First-principles data

We ran rev-vdW-DF2 on the reaction CH3CH2C* → CH3CHC* + H* on Ir(100) (remark: this method missed its lab check) and found that its transition-state energy relative to the adsorbed reactant is 0.68 eV. We ran RPBE//rev-vdW-DF2 on H abstraction from HCOOH* forming COOH* and H* on Ru(0001) functionalized with 2.5 acac per nm² (1.59 nm² cell, acac: acetylacetonate) (remark: the saddle is mainly another motion than the bond's breaking; the reactant is unbound in this method, so this means little; the top lies below the separated reactants or products) and found that its transition-state energy relative to the adsorbed reactant is -0.04 eV. We ran optB88-vdW//rev-vdW-DF2 on HCHO* → CH₂* + O* on Mo(110) already carrying 8.9 × 10¹⁴ Cl adatoms/cm² (1.12 nm² cell) (remark: the same calculation in rev-vdW-DF2 missed its lab check on clean surfaces' barriers; the layer rearranges into a higher form than its reference, and a lower one may exist) and found that its transition-state energy relative to the adsorbed reactant is 0.53 eV, its transition-state energy relative to the separately adsorbed products is 1.79 eV and its TS energy shift, covered minus clean surface, gas-referenced is 1.84 eV. When the reaction Ti(CH3)2Cp2* → Ti(cyclo[CCHCHCHCH])(CH3)2(Cp)* + H* on Si-terminated C54-TiSi2(111) precovered with 13.2 H per nm² (1.82 nm² cell) is calculated with optB88-vdW//rev-vdW-DF2 (remark: the same calculation in rev-vdW-DF2 missed its lab check on clean surfaces' barriers; the surface itself rearranges; the layer rearranges into a lower form than its reference; the layer has a lower arrangement that the search missed; counts from the reactant's rearranged layer; the top may be too high, as its layer is in a higher form than the reactant's; the search may have missed a lower arrangement of the layer; may include a further rebuilding of the surface), the transition-state energy relative to the adsorbed reactant is 1.74 eV. We ran RPBE//rev-vdW-DF2 on CH₂NH₂* → CH₂NH* + H* on D0₂₃-ZrAl₃(110), Al-terminated and found that its transition-state energy relative to the adsorbed reactant is 1.62 eV. We ran r2SCAN+rVV10//rev-vdW-DF2 on the reaction Al(N(CH3)2)3Cl* → Al(N(CH3)2)3* + Cl* on Al-terminated NiAl(100) (remark: the same calculation in rev-vdW-DF2 missed its lab check; DFT didn't follow the whole path) and found that its transition-state energy relative to the adsorbed reactant is 0.54 eV. We ran rev-vdW-DF2 on the reaction RhCl(PF3)2* → RhCl(PF3)* + PF3* on Rh(111) precovered with 10.2 O per nm² (1.57 nm² cell) (remark: this method missed its lab check on clean surfaces' barriers; the barrier may be too high, as the path starts above the reactants' lowest state) and found that its transition-state energy relative to the adsorbed reactant is 1.21 eV, its Ea,app (from the gas-phase reactant) is -1.10 eV and its TS energy shift, covered minus clean surface, gas-referenced is 2.10 eV. When the surface reaction CHCHCHCHCHC_ads → CHCCHCHCHC_ads + H_ads on RuAl(110), Al/Ru termination is calculated with r2SCAN+rVV10//rev-vdW-DF2 (remark: the same calculation in rev-vdW-DF2 missed its lab check; the slab's lower magnetic state isn't used), the transition-state energy relative to the adsorbed reactant is 0.62 eV. We ran RPBE//rev-vdW-DF2 on the elementary step CHCHCHCHCCH* → CHCHCHCH* + CHC* on HfN(100) with mixed Hf/N termination (remark: a much lower path may exist) and found that its transition-state energy relative to the adsorbed reactant is 1.20 eV. When the reaction SiClI3* → SiI3* + Cl* on Mo/Si-terminated tetragonal MoSi2(110) is calculated with RPBE//rev-vdW-DF2, the transition-state energy relative to the adsorbed reactant is 0.48 eV and the Ea,app (from the gas-phase reactant) is -0.96 eV. We ran rev-vdW-DF2 on the reaction Ni(Me-amd)2* → Ni(CH3NC(CH3)NCH2)(Me-amd)* + H* on Ni/Si-terminated NiSi(111) precovered with 5.2 Cl per nm² (1.54 nm² cell, Me-amd: N,N'-dimethylacetamidinate) (remark: this method missed its lab check on clean surfaces' barriers; the layer rearranges into a higher form than its reference, and a lower one may exist; the search may have missed a lower arrangement of the layer) and found that its transition-state energy relative to the adsorbed reactant is 1.12 eV, its Ea,app (from the gas-phase reactant) is -2.79 eV and its TS energy shift, covered minus clean surface, gas-referenced is 0.68 eV. We ran RPBE//rev-vdW-DF2 on SiF₂N(CH₃)₂* → N(CH₃)₂* + SiF₂* on the Si-terminated ZrSi₂(021) surface (c < a < b) and found that its transition-state energy relative to the adsorbed reactant is 0.86 eV. When the reaction CF2C(O)CHC(CF)O* → CC(O)CHC(CF2)O* + F* on Al/Cu-terminated η2-CuAl(001) (axes b < c < a) is calculated with r2SCAN+rVV10//rev-vdW-DF2 (remark: the same calculation in rev-vdW-DF2 missed its lab check), the transition-state energy relative to the adsorbed reactant is 0.40 eV. When SiHF(ads) → SiF(ads) + H(ads) on the Pt(111) surface is calculated with rev-vdW-DF2 (remark: this method missed its lab check; the saddle is mainly another motion than the bond's breaking), the transition-state energy relative to the adsorbed reactant is 0.06 eV. When the surface reaction CH₃CCC(CH₃)O_ads → CH₃CCCCH₃_ads + O_ads on CoSi₂(110), Co/Si termination is calculated with RPBE//rev-vdW-DF2 (remark: the saddle has no imaginary mode on a rigid slab), the transition-state energy relative to the adsorbed reactant is 1.11 eV and the Ea,app (from the gas-phase reactant) is -0.67 eV. We ran optB88-vdW//rev-vdW-DF2 on SiBr₄* dissociation to SiBr₃* + Br* over Si-precovered, Si-terminated Mo₃Si(110) (11.8 adatoms/nm²) (1.35 nm² cell) (remark: the same calculation in rev-vdW-DF2 missed its lab check on clean surfaces' barriers; the saddle is mainly another motion than the bond's breaking) and found that its transition-state energy relative to the adsorbed reactant is 0.43 eV and its Ea,app (from the gas-phase reactant) is -0.27 eV.